HSE run on zinc-blende SiGe [F-43m], H_{i} defect, an ordered alloy, charge 0, spin 1/2, about C3v symmetry, nucleus: Ge with 4 Si at 2.38 to 2.41 Å and 1 H at 2.69 Å, 3.86 Å from the atom with the most spin, mean of 3 alike (remark: this charge is never the stable one; probably depends on the cell's size; sensitive to the k-mesh; the isotropic part lacks core polarization) finished: a_iso(⁷³Ge) = -6.18 MHz, uniaxial part (A∥ − A_iso)/2 of the Ge-73 hyperfine tensor = -1.61 MHz